Calculated properties

| formula | case | theory | remark | result |
|---|---|---|---|---|
| asymmetric-dimer Si0.5Ge0.5(100)-p(2×2) dosed from the pristine state to 6.5 adsorbed HF per nm² | removal of one surface atom as SiF4(g), lateral cell area of 1.23 nm² | r2SCAN+rVV10 | not checked against measurements; a rebuilt layer, which a real surface needn't reach; an upper bound; one random arrangement of the alloy | energy required for removal at the least strongly held site found, any ligands being taken from the surface 2.27 eV |
| the reaction MoH2Cp2* + H* → MoHCp2* + H2* on Si-terminated Mo5Si3(110) | - | harmonic transition-state theory on rev-vdW-DF2 | this method missed its lab check on barriers; a lower path, on which other bonds change too, may exist | log₁₀(k_1/s⁻¹), forward step, per site with θ = 1 for each adsorbed reactant, T = 200 °C -4.4; log₁₀(k_1/s⁻¹), forward step, per site with θ = 1 for each adsorbed reactant, T = 300 °C -1.3; log₁₀(k_1/s⁻¹), forward step, per site with θ = 1 for each adsorbed reactant, T = 400 °C 0.9; log10 of the reverse rate constant in s⁻¹ at 300 °C, per site at unit coverages -3.3 |
| splitting of surface-bound CH3C(CH2)NH2 into surface-bound CH2C(CH2)NH2 and one hydrogen adatom on the nickel/silicon-terminated (010) face of NiSi (b the shortest axis, c the longest) | - | r2SCAN+rVV10//rev-vdW-DF2 | not checked against measurements | reaction energy with each species adsorbed separately 0.17 eV |
| nitrogen on the oxygen site near the SiO2/Si3N4 interface | 2-coordinated site (all Si) in amorphous SiO2, 0.3 Å away from interface 2 | HSE06 | one site in one model; one charge is only metastable; this method missed its lab check; includes rebonding | vertical charge transition level above the VBM of amorphous Si3N4 (charge +1 → 0) 4.33 eV; reorganisation energy released in charge state 0 after vertical charge transition from +1 5.45 eV; ΔQ (+1/0) 11.3 amu^½ Å |
| amorphous In-Zn oxide (In:Zn = 5:1) | H atom (neighbours In at 1.90 Å (which has 5 O), In at 1.91 Å (4 O); nearest O at 2.42 and 2.70 Å) at an O vacancy holding one H (charge +1; as H on metal; the missing O was bonded to 4 In; nearest metals In at 2.0 Å, In at 2.3 Å, In at 2.5 Å, In at 2.9 Å and Zn at 3.4 Å) | HSE06 on r2SCAN geometries | such values missed their lab check, which had only other elements; a learned potential made the glass | C_Q(²H) 0.043 MHz; quadrupolar asymmetry parameter η_Q 0.77 |
| Ta_4 cluster on monolayer MoTe2 | lowest-energy structure found, unreacted with the surface | r2SCAN+rVV10 | this method missed its lab check; rests on an intact structure that is metastable against reacting with the surface; the program warned about an electronic state | energy gain per atom on clustering of isolated adatoms (positive if clustering is favourable) 2.48 eV; binding energy of one atom to the rest of the adsorbed cluster, relative to an isolated adatom (positive if bound) 3.83 eV |
| adsorbate-free Ru(0001) | band of the skeletal bend at Si bonded to three F and two Ru (mixed with the Ru-F stretch of F bonded to Ru and Si; the lower in wavenumber of 2 such; one mode per cell) at the reacting site before the step F* + SiF3* → SiF4 (earlier: SiF4 dissociates at its bond to F), lateral cell size 1.0 nm² | rev-vdW-DF2 | not checked against measurements | integrated IR absorption intensity per cell, polarised along the surface normal 0.0 km/mol |
| surface step Si2H6* + F* → SiH3SiH2* + HF* on an Mo(321) slab carrying 10.8 preadsorbed F atoms per nm² | simulation cell of 1.11 nm² in the surface plane | RPBE//rev-vdW-DF2 | not checked against measurements; an adsorbate has partly split; an adsorbed state may be short-lived; it may split as it lands | reaction energy with each species adsorbed separately -0.06 eV |